Computed values

* WPd2Cu [R3m]: r²SCAN interband ε2 (3 eV) 16, interband ε2 (5 eV) 9.6